With HSE06, we obtain for V_O near the m-HfO2(001)/a-SiO2 interface (0.5 Å into the monoclinic HfO2 from interface 2, at a site bonded to 2 Hf + 1 Si) (remark: one site in one model; includes a wider rearrangement of the stack; this method missed its lab check; includes rebonding) a vertical level above valence band of monoclinic HfO2 (charge +1 to 0) of 5.37 eV, a relaxation energy after the vertical transition (charge +1 to 0) of 2.03 eV, a vertical level above valence band of monoclinic HfO2 (charge 0 to +1) of 1.34 eV, a relaxation energy after the vertical transition (charge 0 to +1) of 2.00 eV and a mass-weighted displacement ΔQ between the charge states (+1/0) of 19.3 amu^½ Å.